Computed values

## Ru vacancy diffusion along the Σ3(112)[1-10] symmetric tilt grain boundary in CsCl-type RuAl
RPBE results
remark: not checked against measurements
defect segregation energy, E_seg, from the RuAl bulk to the boundary (negative for attraction): -0.17 eV